Calculated properties

Within DFT (LDA), GeI6TlY (P312, #149) is found to have a formation energy of -1.20 eV/atom.

Within WC, InTiZr4 (P4/mmm, #123) is found to have a density of states within about 0.2 eV of the Fermi level of 1.250 states/eV per atom.